First-principles data

[HSE06] Cd2Zn2S3Se [Cm, no. 8]: density = 4.699 g/cm³, mean distance to the nearest neighbour = 2.417 Å, lattice constant a = 14.95 Å, lattice constant b = 4.037 Å, lattice constant c = 7.028 Å, β of the conventional cell = 117.9 °